First-principles data

r2SCAN+rVV10 fit to orders run on Ca₃Fe₂O₅Br₂ (space group I4/mmm, No. 139), transition: Néel finished: Curie-Weiss temperature by the fit to orders = -1544 K
r2SCAN+U fit to orders run on Mn9O8Br2 (space group P-4m2), transition: Curie finished: Curie-Weiss temperature by the fit to orders = -977 K